Calculated properties

When PtCo2PdGe2 (space group #156) is calculated with r2SCAN+rVV10, the volume is 13.4 Å3/atom.

We ran rVV10 on C16H22O8 (space group #2) (2 GPa) (remark: doubtful) and found that its conduction-band effective mass is 6.90 m_0.

We ran PBEsol+D3(BJ) on CO2 (space group P42/mnm) and found that its conduction-band effective mass is 0.73 m_0.

We ran TASK on Cs2CuAuCl2Br4 (space group I4/mmm) and found that its conduction-band effective mass is 0.41 m_0.

We ran PET-OMAD-S (machine-learned potential) on TiMo2Si2C5 (space group P3m1) and found that its bulk modulus B_0 is 210 GPa.

We ran HSEsol on TlIF6 (space group #166) (at the lattice parameters of CsIF6) and found that its strong-absorption onset (α = 10 μm⁻¹) is 4.916 eV, its R at 589 nm is 6.580 %, its optical constant n at 589 nm is 1.690, its k at 589 nm is 0.000, its optical constant n at 193 nm is 1.425 and its k at 193 nm is 0.061.

When L12 Co3Ti (space group #221) ((110) plane strained biaxially by +3%) is calculated with LDA, the magnetization M is 0.09 μ_B/atom.

We ran HLE17 on TiNb4C4 (space group I4/m) (+2% uniaxial strain along [110]) and found that its D(E) averaged from about 0.2 eV below to about 0.2 eV above E_F is 0.489 states/eV per atom.

When C24H14N2O2Se2 (space group #14) is calculated with PBEsol (remark: doubtful), the conduction-band effective mass is 4.36 m_0.

When GaTiO3 (space group #161) is calculated with PBEsol, the magnetization M is 0.20 μ_B/atom.

When La4SeS3O4 (space group #8) (2 GPa) is calculated with HSE06@PBE, the calculated smallest valence-to-conduction band gap at the same k-point is 2.832 eV.

When TiNbRu2Co2 (space group Imm2) (+0.75% biaxial strain in the (010) plane) is calculated with MACE-MPA-0 (machine-learned potential), the volume is 14.1 Å3/atom.

When CuBSSe (space group #9) (+1.6% biaxial (100) strain at constant perpendicular cell length) is calculated with sX-LDA, the strong-absorption onset (α = 10 μm⁻¹) is 3.557 eV, the R at 589 nm is 24.15 %, the optical constant n at 589 nm is 2.932, the k at 589 nm is 0.000, the optical constant n at 193 nm is 2.318 and the k at 193 nm is 1.153.

We ran r²SCAN on Ru2CaS5O (space group #8) ([100] axis strained uniaxially by -1%) and found that its distance from Ca to its farthest first-shell neighbor is 2.222 angstrom and its strain averaged over the two transverse directions is 0.345 %.

When Ir6CrW (space group #123) is calculated with MS0, the magnetization M is 0.25 μ_B/atom.

When SrBaCs2Te2F2 (space group #99) (4.5 GPa) is calculated with HSE06, the calculated smallest valence-to-conduction band gap at the same k-point is 1.841 eV.

When TlAsH4 (space group #5) is calculated with PBEsol, the lowest zone-center optical phonon frequency (negative if imaginary) is 33.10 cm^-1, the average ε_∞ is 8.398 and the orientationally averaged refractive index in the long-wavelength limit is 2.898.

When PbLa2BaO6 (space group #148) is calculated with r²SCAN, the strong-absorption onset (α = 10 μm⁻¹) is 3.432 eV, the R at 589 nm is 13.76 %, the optical constant n at 589 nm is 2.179, the k at 589 nm is 0.000, the optical constant n at 193 nm is 2.056 and the k at 193 nm is 1.625.

We ran vdW-DF-C09 on Al2MoTi3 (space group #164) ([0001] axis strained uniaxially by +0.75%) (remark: doubtful: the average over energy may be far from the value at the Fermi level itself, and can even change the other way) and found that its D(E) averaged from about 0.2 eV below to about 0.2 eV above E_F is 0.460 states/eV per atom.

We ran PBEsol on NiLa2Sb (space group #62) ([001] axis strained uniaxially by -2%) and found that its D(E) averaged from about 0.4 eV below to about 0.4 eV above E_F is 0.815 states/eV per atom, its ΔE vs. the undeformed cell is 1.645 meV per atom and its stress along the uniaxial loading direction (positive for tension) is -0.983 GPa.

We ran MVS on Bi2Ca2KCs (space group #99) (remark: doubtful) and found that its orientationally averaged effective hole mass (harmonic average) is 2.581 m_0.

When Ni2PtCoSi5 (space group #44) is calculated with N12, the enthalpy of formation is -0.48 eV atom⁻¹.

We ran BLYP on CrTi2NbN4 (space group Cm) (spins 120° spiral) and found that its D(E) averaged from about 0.4 eV below to about 0.4 eV above E_F is 0.476 states/eV per atom and its largest atomic spin magnetic moment is 2.162 μB.

We ran HISS+SOC on V2CSb (space group #194) and found that its calculated bandgap is 0.00 eV.